Calculated properties

Compound  Space group  Theory  Remark  Result
tetragonal Bi2MgO6  P-421m  SCAN  doubtful: it includes the strain energy of another functional's geometry  energy relative to the ordered P42/mnm structure 105.8 meV atom⁻¹
SnGeO3  Cmcm  DFT-r2SCAN  -  average electron effective mass 0.40 mₑ